Relaxed structures from a DFT study of the reaction Si-O + CH3OH → Si-OCH3 + H-O of one molecule with one Si-O bond in borophosphosilicate glass with three B and two P to 14 Si (modelled as Si28B6P4O75)

They can include metastable forms, forms that only their symmetry keeps from distorting, and reference structures, such as a clean host or a free molecule. Many lattices were held, and may come from another functional. Learned potentials proposed many of the starting structures, and made any amorphous part.

A cell of the film after the reaction (6 B, 1 C, 4 H, 76 O, 4 P and 28 Si atoms), relaxed in r2SCAN+rVV10:
119
Lattice="11.6022 -0.2262 0.2442 -0.2275 11.764 -0.137 0.246 -0.1383 11.7051" pbc="T T T"
B 4.589 1.233 0.183
O 8.783 1.127 0.297
O 7.278 9.2 0.32
O 4.784 9.966 0.376
H 0.707 1.762 0.709
O 2.468 3.471 0.742
O 5.367 7.38 0.702
Si 9.908 0.069 0.796
O 9.948 3.38 0.786
Si 10.246 4.96 0.906
P 1.672 9.21 1.133
O 0.132 5.485 1.214
O 2.373 7.923 1.161
O 8.998 10.505 1.217
O 4.495 0.653 1.426
O 4.258 5.101 1.442
B 7.985 9.632 1.4
O 2.507 10.469 1.526
Si 4.104 10.833 1.536
C 0.401 1.614 1.745
P 3.028 4.246 1.838
O 6.829 5.484 1.769
Si 5.371 6.216 1.813
O 9.208 5.638 1.918
O 10.778 0.622 2.062
O 0.462 9.3 2.116
H 0.231 2.585 2.21
H 1.178 1.066 2.283
B 0.89 5.92 2.259
B 7.97 5.921 2.381
O 2.079 5.277 2.56
O 7.7 9.161 2.654
O 4.816 10.474 2.933
O 3.536 3.37 3.027
O 0.471 6.864 3.156
H 10.133 0.089 3.331
O 5.055 6.765 3.285
Si -0.026 8.384 3.393
O 7.884 6.718 3.485
O 9.993 8.263 3.622
Si 8.406 8.228 3.762
O 9.393 11.39 3.932
O 2.771 10.164 4.422
O 7.318 0.494 4.497
O 5.195 2.032 4.534
Si 3.744 2.723 4.496
Si 4.376 10.169 4.455
O 2.643 1.571 4.775
Si 4.924 7.139 4.843
O 0.523 8.991 4.772
O 9.189 1.982 4.914
O 4.921 8.75 4.964
P 8.785 0.445 5.067
O 0.079 1.878 5.073
O 7.925 8.553 5.268
Si 6.004 0.923 5.378
O 10.635 4.122 5.42
O 1.303 4.979 5.375
O 3.528 6.514 5.366
O 4.904 11.337 5.449
Si 1.588 9.951 5.498
O 3.65 3.896 5.605
O 6.182 6.612 5.741
Si 1.394 1.245 5.753
Si 10.437 2.562 5.791
B 11.589 5.028 5.781
O 1.006 11.421 5.848
Si 2.792 5.221 5.982
O 11.217 6.245 6.313
Si 7.456 7.438 6.347
O 8.883 -0.037 6.442
O 8.733 6.42 6.659
O 6.446 1.57 6.781
O 2.221 9.252 6.801
O 1.556 2.03 7.156
P 10.124 6.836 7.278
O 10.17 2.476 7.378
O 10.305 8.259 7.503
O 2.67 5.408 7.566
O 7.012 8.087 7.748
O 4.405 8.215 7.877
Si 3.063 9.049 8.154
Si 6.735 1.319 8.347
O 3.698 1.231 8.38
Si 9.815 1.526 8.636
Si 2.256 1.927 8.607
O 10.264 5.928 8.562
O 10.736 0.203 8.694
O 8.265 1.157 8.75
Si 5.735 7.749 8.673
O 5.941 -0.004 8.853
O 3.432 10.445 8.86
O 5.676 6.162 8.963
Si 2.4 4.992 9.104
O 0.46 10.214 9.113
O 6.181 2.601 9.179
O 2.385 3.389 9.227
O 2.152 8.242 9.227
Si 4.386 0.071 9.285
O 0.961 5.559 9.549
O 1.415 0.98 9.604
Si 11.781 -0.285 9.815
B 4.978 5.434 9.888
Si 11.145 6.066 9.944
O 10.132 2.386 9.997
O 3.617 5.549 10.001
Si 0.895 8.932 9.973
O 5.873 8.501 10.082
O 11.335 7.613 10.357
Si 6.342 3.159 10.694
O 5.685 4.616 10.711
O 4.228 0.448 10.846
O 7.891 3.23 11.139
O 10.287 5.408 11.123
O 10.926 11.411 11.153
Si 9.287 2.472 11.384
O 1.306 9.47 11.464
Si 6.009 8.622 11.671
O 5.589 2.208 11.759

A cell of the film with the gas or its products, at a minimum along the reaction's path (6 B, 1 C, 4 H, 76 O, 4 P and 28 Si atoms), relaxed in r2SCAN+rVV10:
119
Lattice="11.5217 0.0742 -0.0318 0.0749 11.6752 -0.374 -0.0308 -0.3733 11.58" pbc="T T T"
O 1.98 3.354 0.19
O 4.207 7.644 0.206
Si 8.529 8.052 0.238
O 3.73 10.379 0.223
O 6.295 11.001 0.209
Si 7.122 0.651 0.304
Si 3.575 3.593 0.326
O 1.889 6.55 0.336
Si 0.272 0.732 0.426
O 3.944 5.172 0.444
O 9.218 9.485 0.458
P 3.397 6.594 0.793
O 11.137 11.276 0.796
O 8.603 0.402 0.884
O 9.507 5.035 1.034
O 6.447 1.899 1.103
Si 5 10.713 1.141
Si 9.588 10.896 1.119
B 1.114 3.185 1.249
O 0.356 2.058 1.348
O 4.052 2.914 1.705
O 8.308 7.328 1.674
Si 5.228 1.925 2.17
O 1.063 4.131 2.23
Si 8.866 5.905 2.236
O 4.627 0.434 2.319
O 5.357 9.611 2.277
O 3.277 6.635 2.364
O 9.37 10.832 2.714
O 7.609 5.122 2.886
O 5.328 5.327 3.326
O 10.055 6.187 3.278
O 5.731 2.466 3.614
B 6.606 5.726 3.594
B 5.218 9.715 3.636
Si 3.848 5.837 3.677
H 1.713 8.895 3.749
Si 1.423 3.994 3.804
O 2.892 4.609 4.048
O 11.314 0.464 4.095
O 4.106 10.34 4.141
Si 10.216 11.079 4.061
O 1.516 2.421 4.152
O 1.659 8.143 4.353
O 6.877 6.728 4.469
O 6.156 9.234 4.484
O 10.864 9.692 4.585
O 0.347 4.776 4.711
Si 10.534 5.766 4.752
Si 0.909 1.181 4.974
O 3.922 6.795 5.002
O 8.642 8.561 5.023
O 6.864 0.917 5.131
P 5.718 1.995 5.1
O 4.394 1.186 5.229
Si 7.105 8.141 5.182
Si 3.689 11.475 5.198
O 2.058 0.126 5.364
O 9.344 4.917 5.432
O 9.203 -0.043 5.622
O 10.811 7.131 5.572
Si 10.156 8.606 5.562
C 1.871 8.624 5.68
H 2.912 8.893 5.848
H 1.247 9.493 5.908
O 5.874 3.05 6.084
Si 8.13 1.006 6.195
O 8.743 2.483 6.181
O 0.207 1.758 6.302
H 1.606 7.811 6.358
P 4.301 6.465 6.489
Si 9.147 3.952 6.714
O 5.484 5.642 6.692
O 3.966 11.018 6.712
O 6.86 8.143 6.789
O 2.984 5.887 7.119
O 4.496 7.884 7.129
O 10.256 9.129 7.083
O 1.723 3.627 7.368
O 10.615 3.92 7.438
Si 0.336 2.84 7.478
O 7.562 0.483 7.591
B 5.823 7.96 7.646
O 8.078 4.616 7.697
Si 2.749 4.61 8.121
Si 4.578 11.385 8.161
O 4.104 3.847 8.423
Si 10.18 10.029 8.392
O 5.984 10.599 8.371
O 10.852 -0.2 8.463
O 4.804 1.297 8.529
Si 7.42 11.348 8.585
O 8.649 10.306 8.833
O 9.37 1.8 8.911
O 0.37 1.949 8.872
O 5.958 7.883 8.975
P 10.639 1.163 9.221
Si 4.979 2.749 9.202
Si 7.532 4.477 9.204
O 6.497 3.246 9.327
O 3.537 10.949 9.308
O 2.119 5.129 9.506
O 11.034 9.367 9.58
O 6.806 5.819 9.725
O 0.536 7.199 9.842
B 6.635 7.16 9.902
B 0.635 8.553 9.88
O 8.84 4.256 10.14
O 1.829 9.126 10.182
O 7.162 0.564 10.303
Si 1.085 5.843 10.503
Si 2.727 10.402 10.588
O 10.809 0.83 10.715
O 4.333 2.579 10.685
O 11.364 4.924 10.76
O 9.496 6.719 10.965
O 7.132 7.831 10.985
Si 9.786 5.122 11.092
O 1.691 -0.076 11.487

A cell of the film with the gas or its products, at a minimum along the reaction's path (6 B, 1 C, 4 H, 76 O, 4 P and 28 Si atoms), relaxed in r2SCAN+rVV10:
119
Lattice="11.5217 0.0742 -0.0318 0.0749 11.6752 -0.374 -0.0308 -0.3733 11.58" pbc="T T T"
O 1.742 0.267 0.044
O 2.04 3.311 0.321
Si 8.506 8.073 0.334
O 6.348 11.03 0.348
O 3.796 10.401 0.394
Si 7.216 0.664 0.502
Si 3.632 3.576 0.459
O 1.911 6.485 0.465
O 4.201 7.647 0.461
O 9.12 9.541 0.514
Si 0.298 0.709 0.571
O 3.995 5.16 0.554
O 11.158 11.264 0.936
P 3.397 6.546 0.956
O 8.646 0.414 1.196
O 9.516 5.08 1.2
O 6.508 1.92 1.268
Si 5.074 10.733 1.302
Si 9.635 10.838 1.303
B 1.186 3.142 1.387
O 0.411 2.031 1.498
H 2.005 8.931 1.616
O 4.119 2.925 1.85
O 8.331 7.381 1.8
O 11.541 8.57 1.927
Si 5.292 1.938 2.338
O 1.171 4.082 2.376
Si 8.875 5.965 2.389
C 1.278 9.007 2.427
O 5.463 9.637 2.434
O 4.695 0.447 2.492
O 3.215 6.503 2.522
H 11.16 8.007 2.616
H 1.183 10.06 2.712
O 9.481 10.663 2.903
O 7.62 5.193 3.056
H 1.646 8.446 3.289
O 10.074 6.252 3.443
O 5.35 5.396 3.561
O 5.767 2.477 3.796
B 6.634 5.795 3.791
B 5.355 9.736 3.797
Si 3.834 5.794 3.855
Si 1.487 3.914 3.953
O 11.376 0.387 4.268
O 1.554 2.346 4.303
O 2.957 4.513 4.252
O 4.216 10.277 4.332
Si 10.302 10.981 4.25
O 6.929 6.801 4.646
O 6.361 9.327 4.615
O 0.385 4.732 4.798
Si 10.594 5.746 4.89
O 10.998 9.638 4.852
Si 0.977 1.099 5.14
O 3.668 6.866 5.099
O 6.936 0.902 5.273
P 5.776 1.969 5.273
O 4.466 1.138 5.399
Si 7.183 8.187 5.398
O 8.754 8.505 5.368
Si 3.77 11.417 5.371
O 2.137 0.057 5.528
O 9.403 4.911 5.577
O 10.985 7.095 5.704
O 9.256 -0.115 5.779
Si 10.293 8.554 5.83
Si 8.202 0.967 6.339
O 8.832 2.442 6.295
O 5.934 3.005 6.278
O 0.281 1.688 6.468
O 5.344 5.678 6.63
P 4.167 6.535 6.565
Si 9.223 3.909 6.842
O 4.049 10.968 6.888
O 6.803 8.173 6.977
O 4.421 7.941 7.2
O 2.913 5.943 7.297
O 10.448 9.029 7.359
O 1.801 3.585 7.477
O 10.699 3.888 7.549
Si 0.414 2.797 7.616
O 7.624 0.475 7.748
O 8.151 4.567 7.826
B 5.728 7.978 7.781
Si 2.761 4.617 8.256
Si 4.634 11.386 8.335
O 11.004 11.455 8.265
O 4.145 3.902 8.575
Si 10.28 10.008 8.608
O 6.054 10.639 8.595
O 4.812 1.308 8.654
Si 7.511 11.356 8.762
O 9.453 1.803 9.011
O 0.448 1.938 9.03
O 8.725 10.28 8.957
O 5.808 7.835 9.112
Si 5.003 2.762 9.321
Si 7.566 4.457 9.321
P 10.708 1.158 9.368
O 6.531 3.229 9.439
O 3.587 10.943 9.474
O 2.082 5.083 9.634
O 6.819 5.818 9.755
O 11.114 9.414 9.846
B 6.591 7.14 9.992
O 0.556 7.201 10.012
B 0.695 8.55 10.103
O 8.831 4.249 10.313
O 1.917 9.079 10.382
O 7.334 0.563 10.498
Si 1.08 5.824 10.644
O 4.386 2.571 10.814
Si 2.784 10.389 10.756
O 10.833 0.85 10.87
O 11.35 4.921 10.908
O 9.472 6.726 11.075
O 7.098 7.797 11.077
Si 9.779 5.139 11.244

A cell of the film after the reaction (6 B, 1 C, 4 H, 76 O, 4 P and 28 Si atoms), relaxed in r2SCAN+rVV10:
119
Lattice="11.5217 0.0742 -0.0318 0.0749 11.6752 -0.374 -0.0308 -0.3733 11.58" pbc="T T T"
P 3.585 6.631 -0.128
O 2.021 6.565 0.156
O 6.218 11.158 0.221
O 2.002 3.418 0.349
O 4.05 5.203 0.336
O 3.693 10.386 0.303
Si 7.118 0.774 0.431
Si 3.602 3.648 0.436
Si 0.24 0.772 0.547
Si 8.372 8.111 0.484
O 9.062 9.561 0.588
O 4.177 7.613 0.894
O 11.065 11.322 0.892
O 8.534 0.472 1.138
O 6.443 2.02 1.233
Si 4.953 10.851 1.181
O 9.244 5.086 1.297
Si 9.533 10.933 1.279
B 1.163 3.209 1.419
O 0.416 2.067 1.503
H 3.818 7.467 1.821
O 4.092 3.124 1.878
O 8.235 7.468 1.969
O 4.537 0.574 2.341
Si 5.213 2.048 2.289
O 5.378 9.776 2.309
O 1.127 4.135 2.423
Si 8.698 6.002 2.507
H 1.842 8.663 2.564
O 9.43 10.776 2.882
H 0.949 7.175 2.99
O 3.027 7.058 3.055
O 7.406 5.288 3.167
C 1.806 7.808 3.243
O 9.946 6.218 3.498
O 5.114 5.578 3.585
B 5.35 9.863 3.673
O 5.721 2.509 3.756
B 6.409 5.935 3.842
Si 1.405 3.99 4.012
Si 3.684 6.038 4.144
O 11.373 0.439 4.214
Si 10.279 11.064 4.22
O 1.571 2.417 4.327
H 1.737 8.163 4.274
O 4.205 10.31 4.282
O 2.775 4.746 4.4
O 6.451 9.517 4.387
O 6.684 6.949 4.695
O 0.213 4.688 4.841
O 10.955 9.691 4.782
Si 10.485 5.778 4.947
Si 0.963 1.148 5.113
O 6.916 0.987 5.241
P 5.733 2.026 5.238
Si 7.116 8.364 5.293
O 8.713 8.508 5.257
Si 3.747 11.445 5.327
O 4.445 1.161 5.359
O 2.114 0.089 5.492
O 3.781 6.959 5.485
O 9.277 5.035 5.699
O 10.951 7.154 5.685
O 9.243 -0.033 5.76
Si 10.236 8.607 5.759
O 5.845 3.082 6.227
Si 8.169 1.035 6.317
O 8.779 2.516 6.298
O 0.213 1.697 6.43
O 6.676 8.532 6.825
O 4.022 10.971 6.833
Si 9.159 3.962 6.91
P 4.232 6.581 6.947
O 5.416 5.735 7.034
O 1.788 3.578 7.317
O 10.335 9.129 7.279
O 10.669 3.925 7.542
O 2.901 5.983 7.505
Si 0.384 2.831 7.555
O 4.472 7.979 7.601
O 7.555 0.519 7.703
B 5.864 8.154 7.842
O 8.087 4.565 7.922
Si 2.619 4.583 8.289
Si 4.551 11.398 8.298
O 10.892 -0.175 8.649
O 4.72 1.32 8.63
Si 10.191 10.068 8.562
O 5.981 10.698 8.605
O 3.953 3.855 8.737
Si 7.436 11.427 8.729
O 8.652 10.362 8.942
O 9.418 1.853 8.961
O 0.423 1.979 8.981
O 6.35 8.017 9.075
P 10.674 1.222 9.34
Si 4.896 2.733 9.385
Si 7.468 4.472 9.4
O 3.464 10.918 9.386
O 6.405 3.262 9.488
O 1.601 4.86 9.495
O 10.998 9.416 9.789
O 6.761 5.83 9.895
O 0.381 7.187 9.92
B 0.565 8.533 10.024
O 3.909 6.569 10.071
B 6.638 7.17 10.082
O 1.787 9.056 10.334
O 7.274 0.679 10.436
O 8.749 4.251 10.382
Si 0.895 5.806 10.571
Si 2.661 10.377 10.671
O 10.786 0.966 10.859
O 4.314 2.43 10.878
O 11.21 5.015 11.164
O 9.316 6.755 11.207
O 6.928 7.76 11.299
Si 9.611 5.162 11.374
O 1.618 -0.105 11.559

A cell of the film with the gas or its products, at a minimum along the reaction's path (6 B, 1 C, 4 H, 76 O, 4 P and 28 Si atoms), relaxed in r2SCAN+rVV10:
119
Lattice="11.586 -0.1033 0.2494 -0.1051 11.793 0.2544 0.2481 0.2535 11.7058" pbc="T T T"
O 8.494 1.182 0.394
Si 7.402 2.389 0.418
O -0.052 9.636 0.413
O 0.284 6.663 0.655
Si 1.868 6.958 0.735
O 2.111 8.588 0.869
O 1.799 11.063 0.932
O 6.007 1.773 0.988
O 9.609 7.927 1.096
Si 5.405 10.452 1.319
O 7.853 3.584 1.383
B 6.014 7.825 1.408
O 6.998 10.786 1.368
Si 10.499 6.729 1.74
O 5.214 8.902 1.727
O 9.627 5.419 1.862
O 11.388 0.56 2.012
O 2.606 6.247 1.981
Si 1.157 11.804 2.246
O 2.264 1.203 2.308
Si 5.418 1.214 2.382
O 10.143 2.894 2.426
Si 9.008 4.047 2.405
O 6.296 6.952 2.413
O 4.734 11.493 2.373
O 4.268 2.194 2.934
O 8.974 0.554 3.012
Si 10.364 1.39 2.952
H 9.038 9.968 3.133
B 2.989 1.84 3.248
O 11.049 7.157 3.228
O 1.047 10.714 3.427
O 6.518 1.245 3.563
Si 2.811 6.162 3.583
H 10.531 9.148 3.62
O 8.332 4.254 3.856
O 4.217 6.753 4.036
Si 5.796 7.124 3.961
C 9.549 9.472 3.954
Si 7.82 0.511 4.148
O 2.617 4.687 4.157
O 1.579 7.052 4.229
P 0.061 6.608 4.259
O 8.715 8.378 4.35
O 10.875 1.494 4.507
O 2.482 2.158 4.468
O 5.883 8.613 4.541
O 11.374 5.082 4.643
B 1.436 10.573 4.724
O 6.673 6.118 4.845
H 9.685 10.186 4.774
O 7.368 10.798 4.806
H 9.15 7.91 5.079
O 2.647 11.035 5.129
Si 2.855 3.529 5.249
Si 7.628 4.869 5.169
O 8.41 1.308 5.433
Si 6.369 9.772 5.529
O 0.569 9.962 5.582
O 4.395 3.67 5.703
O 11.101 7.407 5.659
Si 9.941 1.653 5.827
O 6.761 3.72 5.89
O 5.098 10.687 5.915
O 8.788 5.352 6.216
B 5.558 3.221 6.272
Si 0.2 8.631 6.386
Si 3.605 10.899 6.437
O 1.869 3.561 6.537
O 10.06 3.073 6.552
O 10.454 0.53 6.899
O 7.003 9.139 6.88
O 3.646 0.457 7.041
O 1.5 8.009 7.083
O 5.54 2.254 7.231
Si 9.551 4.409 7.296
O 3.177 9.672 7.363
B 2.588 8.527 7.744
O 10.622 8.824 7.686
O 0.895 1.377 7.819
Si 4.368 1.494 8.046
Si 1.718 2.792 7.952
O 10.878 5.123 7.963
P 11.03 0.741 8.348
O 8.515 4.088 8.476
Si 7.225 9.417 8.45
O 3.169 2.46 8.556
O 8.643 10.181 8.677
O 3.119 7.819 8.766
Si 10.167 9.733 8.923
O 0.859 3.709 8.97
O 5.962 4.568 8.959
O 3.68 5.28 9.043
O 5.992 10.294 9.021
O 11.141 11.046 9.042
O 1.129 6.125 9.061
O 5.055 0.829 9.329
O 10.227 1.544 9.256
O 7.327 8.035 9.271
P 11.603 4.922 9.355
B 5.003 5.442 9.372
Si 2.659 6.467 9.503
Si 7.46 4.397 9.631
O 5.323 6.546 10.132
Si 5.823 11.42 10.173
O 10.358 8.877 10.284
O 2.057 10.12 10.378
O 10.735 4.951 10.517
O 7.771 5.771 10.456
Si 6.824 7.082 10.467
O 7.366 3.164 10.642
O 7.328 11.847 10.598
O 2.745 6.64 11.095
O 5.088 10.888 11.518
Si 10.314 9.381 11.817
P 1.712 10.051 11.787
O 9.459 10.731 11.848
O 6.763 7.907 11.851
Si 8.208 11.726 11.952

A cell of the film after the reaction (6 B, 1 C, 4 H, 76 O, 4 P and 28 Si atoms), relaxed in r2SCAN+rVV10:
119
Lattice="11.586 -0.1033 0.2494 -0.1051 11.793 0.2544 0.2481 0.2535 11.7058" pbc="T T T"
O 6.349 6.904 0.547
O 0.013 9.746 0.572
O 5.896 1.896 0.709
Si 1.853 7.023 0.685
O 2.196 8.639 0.762
O 0.274 6.82 0.929
O 1.95 11.125 0.906
O 7.795 3.698 1.146
O 9.568 8.108 1.087
Si 5.588 10.39 1.086
O 7.161 10.778 1.094
O 0.13 1.072 1.582
B 6.054 7.666 1.61
O 5.401 8.876 1.606
O 9.57 5.521 1.745
O 2.743 6.281 1.828
Si 10.379 6.886 1.797
Si 1.456 0.205 1.901
Si 5.587 1.197 2.131
O 4.921 11.473 2.117
O 2.627 1.243 2.196
Si 8.87 4.161 2.254
O 9.947 2.952 2.395
O 9.376 0.319 2.699
Si 10.512 1.492 2.777
O 6.398 7.118 2.809
O 6.959 1.288 2.978
O 4.595 2.053 3.084
B 3.262 1.839 3.225
O 10.621 7.348 3.375
O 1.043 10.993 3.38
Si 2.734 6.232 3.454
Si 8.058 0.332 3.632
O 8.083 4.49 3.633
O 1.409 7.13 3.85
O 7.281 10.66 4.012
O 2.552 4.782 4.099
O 4.072 6.879 4.061
Si 5.65 7.184 4.224
O 10.953 1.56 4.356
O 2.62 2.229 4.357
O 11.284 5.133 4.435
P 11.508 6.572 4.414
B 1.494 10.61 4.603
H 8.646 8.753 4.806
O 5.737 8.641 4.888
O 2.77 10.907 4.997
O 8.509 0.945 5.077
Si 7.537 4.904 5.087
O 6.484 6.148 5.137
Si 2.884 3.612 5.162
Si 6.455 10.031 5.248
O 0.615 9.922 5.395
Si 9.926 1.533 5.615
O 4.422 3.819 5.611
O 6.785 3.636 5.743
O 11.24 7.336 5.741
O 5.31 11.047 5.732
C 8.804 9.122 5.826
H 9.601 9.871 5.81
O 8.792 5.335 6.035
B 5.546 3.244 6.151
O 9.827 2.96 6.326
Si 0.516 8.581 6.284
Si 3.784 10.932 6.265
O 7.601 9.732 6.37
O 1.908 3.566 6.452
H 9.079 8.282 6.462
O 1.991 8.042 6.614
O 10.483 0.478 6.735
O 3.594 0.44 6.897
H 6.954 7.629 6.967
O 5.478 2.259 7.083
Si 9.507 4.336 7.099
O 3.665 9.623 7.191
B 2.898 8.561 7.522
O 0.875 1.415 7.68
O 10.904 4.946 7.72
Si 4.361 1.444 7.915
Si 1.743 2.79 7.864
O 7.07 7.701 7.92
O 11.259 8.734 7.857
P 11.017 0.75 8.194
O 8.478 4.132 8.3
O 3.178 2.4 8.485
O 8.912 9.715 8.577
O 1.122 6.171 8.7
O 3.042 7.983 8.732
Si 7.41 9.095 8.697
O 6.24 10.233 8.722
O 5.928 4.743 8.754
O 0.923 3.74 8.888
O 3.667 5.455 8.916
Si 10.47 9.613 8.936
O 10.18 1.584 9.043
O 11.161 11.095 8.958
O 5.115 0.681 9.099
P 11.625 4.938 9.126
B 4.996 5.62 9.231
Si 7.416 4.511 9.421
Si 2.568 6.575 9.354
Si 5.976 11.319 9.905
O 5.329 6.673 10.049
O 7.373 8.501 10.234
O 10.769 5.08 10.289
O 7.788 5.855 10.254
O 1.949 10.241 10.349
O 7.458 11.848 10.32
O 7.286 3.264 10.414
O 10.686 8.901 10.365
Si 6.794 7.061 10.667
O 2.463 6.679 10.953
O 5.28 10.75 11.27
O 9.645 10.909 11.636
Si 8.314 11.812 11.696
Si 10.422 9.52 11.828
P 1.745 10.137 11.783
O 8.679 1.549 11.891
Si 7.575 2.749 11.894

A cell of the film with the gas or its products, at a minimum along the reaction's path (6 B, 1 C, 4 H, 76 O, 4 P and 28 Si atoms), relaxed in r2SCAN+rVV10:
119
Lattice="11.586 -0.1033 0.2494 -0.1051 11.793 0.2544 0.2481 0.2535 11.7058" pbc="T T T"
O 8.52 1.178 0.432
Si 7.43 2.393 0.437
Si 1.897 6.912 0.748
O 2.177 8.542 0.818
O 0.327 6.637 0.914
O 1.858 11.01 0.874
O 6.037 1.78 1.028
O 9.729 7.995 1.115
O 7.921 3.63 1.33
Si 5.514 10.415 1.344
B 5.994 7.725 1.359
O 7.119 10.705 1.354
O 5.289 8.862 1.692
O 2.772 6.187 1.904
Si 10.509 6.815 1.917
O 11.602 0.682 1.953
O 9.646 5.481 2.007
Si 1.299 11.787 2.196
O 2.534 1.069 2.28
O 6.162 6.811 2.347
Si 5.567 1.147 2.437
O 10.126 2.845 2.421
Si 9.041 4.05 2.416
O 4.899 11.42 2.458
Si 10.494 1.359 2.917
O 9.241 0.31 2.995
O 4.45 2.064 3.147
H 8.219 8.959 3.212
B 3.137 1.721 3.296
O 11.005 7.339 3.413
O 1.079 10.704 3.365
O 6.8 1.164 3.464
Si 2.864 6.063 3.52
O 8.34 8.046 3.518
O 8.317 4.151 3.854
Si 5.798 7.044 3.93
Si 8.018 0.319 4.064
O 2.582 4.594 4.096
O 4.242 6.611 4.087
O 1.655 7.014 4.105
P 0.141 6.6 4.277
O 2.501 2.063 4.447
O 10.993 1.49 4.476
O 11.407 5.075 4.472
O 5.828 8.544 4.524
B 1.31 10.494 4.69
O 7.451 10.606 4.668
O 6.703 6.059 4.815
C 8.855 8.091 4.848
H 9.624 8.859 4.94
Si 7.595 4.767 5.15
H 9.264 7.113 5.061
Si 2.8 3.459 5.222
O 2.443 10.956 5.282
O 8.542 1.095 5.386
O 0.348 9.807 5.368
Si 6.256 9.801 5.423
H 8.085 8.254 5.596
O 5.031 10.844 5.58
O 4.312 3.65 5.747
Si 10.04 1.546 5.785
O 6.687 3.621 5.82
O 11.411 7.153 5.895
B 5.488 3.129 6.219
O 8.741 5.202 6.228
Si 0.142 8.638 6.448
Si 3.623 10.808 6.375
O 10.065 2.954 6.535
O 1.771 3.442 6.484
O 10.582 0.424 6.84
O 6.73 9.283 6.879
O 5.489 2.092 7.103
O 3.568 9.394 7.142
O 3.67 0.214 7.18
Si 9.513 4.262 7.294
O 1.39 8.486 7.421
O 10.416 8.781 7.582
B 2.707 8.553 7.763
O 0.921 1.249 7.9
Si 1.694 2.7 7.925
Si 4.368 1.395 8.037
O 10.816 5.001 7.96
P 11.039 0.623 8.33
Si 7.055 9.435 8.444
O 3.171 2.394 8.467
O 8.471 3.908 8.457
O 8.507 10.143 8.644
O 3.195 7.687 8.679
O 0.847 3.627 8.945
O 5.917 4.46 8.933
O 1.138 6.054 8.873
Si 10.022 9.655 8.868
O 11.075 10.916 9.022
O 3.633 5.159 9.069
O 5.897 10.336 9.101
O 10.185 1.431 9.187
O 7.12 8.004 9.183
P 11.612 4.858 9.311
O 5.103 0.916 9.381
B 4.955 5.312 9.391
Si 2.631 6.391 9.444
Si 7.427 4.317 9.59
O 5.275 6.389 10.191
O 10.192 8.79 10.227
Si 5.838 11.484 10.234
O 7.774 5.745 10.302
O 2.392 10.114 10.324
Si 6.767 7.01 10.406
O 10.824 4.953 10.526
O 7.374 11.849 10.614
O 7.347 3.138 10.663
O 2.584 6.601 11.029
O 5.131 10.972 11.596
Si 10.375 9.367 11.729
P 1.869 10.011 11.677
O 6.763 7.81 11.807
O 0.33 9.837 11.783
O 9.58 10.763 11.806
Si 8.293 11.716 11.943

A cell of the film with the gas or its products, at a minimum along the reaction's path (6 B, 1 C, 4 H, 76 O, 4 P and 28 Si atoms), relaxed in r2SCAN+rVV10:
119
Lattice="11.586 -0.1033 0.2494 -0.1051 11.793 0.2544 0.2481 0.2535 11.7058" pbc="T T T"
O -0.042 9.572 0.319
O 8.463 0.95 0.533
Si 7.386 2.181 0.521
Si 1.985 6.888 0.803
O 9.729 7.556 0.798
O 0.457 6.389 0.857
O 2.087 8.529 0.917
O 1.81 11.005 0.871
O 5.971 1.58 1.076
Si 5.377 10.231 1.32
O 6.977 10.523 1.317
O 7.816 3.385 1.489
B 5.91 7.577 1.511
Si 10.556 6.496 1.689
O 5.137 8.693 1.739
O 9.689 5.178 1.847
O 2.858 6.266 2.021
O 11.557 0.597 2.081
Si 1.292 11.741 2.233
O 2.49 1.062 2.315
O 4.762 11.241 2.432
Si 5.51 0.92 2.477
Si 8.963 3.908 2.494
O 9.7 9.468 2.491
O 10.024 2.701 2.634
O 6.148 6.76 2.577
H 8.478 7.839 2.713
H 9.668 10.401 2.769
Si 10.499 1.252 3.105
H 7.744 9.375 3.144
O 9.268 0.166 3.211
O 10.837 7.097 3.204
C 8.661 8.798 3.196
B 3.115 1.689 3.341
O 4.464 1.863 3.262
O 1.133 10.627 3.383
O 6.753 0.831 3.489
Si 2.803 6.211 3.643
O 8.263 4.293 3.895
O 1.47 7.07 4.076
Si 5.724 7.057 4.128
O 2.619 4.736 4.221
H 8.941 8.62 4.241
Si 8.024 0.272 4.267
O 4.117 6.882 4.284
O 2.454 2.182 4.419
P 11.542 6.488 4.45
O 11.029 1.416 4.646
O 11.348 5.054 4.619
O 6.081 8.556 4.596
B 1.506 10.483 4.682
O 6.567 6.028 5.022
O 2.718 10.956 5.093
O 7.638 10.634 5.191
Si 2.819 3.522 5.257
Si 7.566 4.784 5.261
O 8.505 1.342 5.383
O 0.63 9.888 5.536
O 11.036 7.385 5.611
O 4.353 3.625 5.75
Si 6.443 9.67 5.699
Si 10.013 1.623 5.9
O 6.718 3.577 5.914
O 5.179 10.644 5.914
B 5.501 3.089 6.27
O 8.721 5.234 6.324
Si 0.16 8.585 6.339
Si 3.65 10.738 6.409
O 1.818 3.514 6.533
O 10.133 3.04 6.625
O 10.352 0.478 7.007
O 6.918 8.915 7.044
O 3.598 0.201 7.133
O 1.411 7.909 7.089
O 5.458 2.05 7.153
O 3.279 9.381 7.155
Si 9.523 4.321 7.396
O 10.582 8.864 7.603
B 2.586 8.335 7.651
O 0.847 1.323 7.806
Si 1.682 2.727 7.94
Si 4.312 1.331 8.041
O 10.807 5.082 8.095
P 11.002 0.682 8.426
O 3.136 2.342 8.501
O 8.48 3.892 8.538
Si 7.216 9.288 8.588
O 3.127 7.638 8.675
O 8.619 10.088 8.73
Si 10.168 9.667 8.922
O 0.851 3.637 8.984
O 5.911 4.319 9.075
O 3.645 5.118 9.13
O 5.962 10.179 9.088
O 11.13 10.99 9.091
O 1.114 6.042 9.166
O 5.005 0.733 9.357
O 10.253 1.488 9.376
P 11.591 4.837 9.449
B 4.981 5.254 9.424
Si 2.669 6.365 9.538
O 7.37 7.961 9.484
Si 7.433 4.182 9.71
O 5.339 6.4 10.095
O 10.447 8.757 10.214
Si 5.765 11.325 10.214
O 2.153 9.984 10.369
O 7.754 5.575 10.493
Si 6.821 6.891 10.549
O 10.765 4.819 10.642
O 7.258 11.793 10.633
O 7.392 2.963 10.74
O 2.819 6.646 11.112
O 5.034 10.749 11.545
O 9.389 10.522 11.667
Si 10.332 9.214 11.781
P 1.728 9.963 11.759
Si 8.181 11.532 11.937
O 6.707 7.576 11.999
